Simulation summary

compound & space group & system & functional & remark & result \\
\hline
N$_5$Ta$_4$ & I4/m & niobium diffusing interstitially & PBEsol on r2SCAN geometries & not checked against measurements & migration barrier (along [001]) 5.59 eV; upper bound on the migration barrier (in all three dimensions) 5.59 eV; solution energy at the highest saddle (against bulk Nb) 5.72 eV \\
gas-phase reaction Ta(CH$_3$)$_3$(NH$_2$)Cl + NH$_3$ → Ta(CH$_3$)$_3$(NH$_2$)$_2$ + HCl & - & - & PW6B95-D3(BJ)//ωB97X-D3(BJ) & the same calculation in ωB97M-V missed its lab check on activation energies; the saddle lies below the separated products; a lower saddle may exist & activation enthalpy at 298 K (from separated reactants, singlet path) 65.8 kJ/mol \\